Calculated properties

## In₇GaAs₄P₄ (space group Pm)
DFT-PBEsol results
formation enthalpy: -0.2 eV atom⁻¹

## As3SeS2Cl3 (space group P1), P1 order with 53% unlike pairs
PET-OMat-S (machine-learned potential) results
remark: doubtful: it includes the strain energy of another functional's geometry
formation enthalpy: -0.4 eV atom⁻¹

## Zr₃TaIn₂C₂ (space group P3m1)
vdW-DF3-opt1 results
formation enthalpy: -0.7 eV atom⁻¹

## Ca3ZnO4 (space group Amm2)
DFT (LDA) results
remark: doubtful: it includes the strain energy of another functional's geometry
formation enthalpy: -2.7 eV atom⁻¹

## Na₄CuCl₅ (space group R3m)
vdW-DF-C09 results
remark: doubtful: it includes the strain energy of another functional's geometry
formation enthalpy: -1.6 eV atom⁻¹

## Ga4Al4TeSe7 (space group P3m1)
DFT (LDA) results
remark: doubtful: it includes the strain energy of another functional's geometry
formation enthalpy: -0.6 eV atom⁻¹

## Al₇As₃Sb₄ (space group R3)
PET-MAD-S 1.6 (machine-learned potential) results
formation enthalpy: -0.4 eV atom⁻¹

## ordered Zr₀.₅Hf₀.₅Se₂ (space group P2/m)
rev-vdW-DF2 results
formation enthalpy: -1.4 eV atom⁻¹

## Ba₂FeZnN (space group P4/mmm)
DFT (r2SCAN) results
remark: not the ground state; doubtful
formation enthalpy: -0.2 eV atom⁻¹

## WCuAl (space group Imma)
PET-OMAD-S (machine-learned potential) results
formation enthalpy: -0.1 eV atom⁻¹

## WTiMo₂S₈ (space group Imm2)
DFT (LDA) results
remark: doubtful: it includes the strain energy of another functional's geometry
formation enthalpy: -1.2 eV atom⁻¹

## BaTi₂InO₆ (space group Cm)
DFT-PBEsol results
formation enthalpy: -2.6 eV atom⁻¹

## Cs₂GaInI₆ (space group P4/mmm)
hybrid DFT (HSE06) results
remark: doubtful: it includes the strain energy of another functional's geometry
formation enthalpy: -1.1 eV atom⁻¹

## C₁₀H₉BrN₂O (space group P-1)
rVV10 results
formation enthalpy: -0.2 eV atom⁻¹

## HgSiSbAs (space group I2₁2₁2₁)
MS2 results
remark: doubtful: it includes the strain energy of another functional's geometry
formation enthalpy: 0.1 eV atom⁻¹

## ordered GeSe₀.₅S₁.₅ (space group Pmc2₁)
DFT (LDA) results
formation enthalpy: -0.1 eV atom⁻¹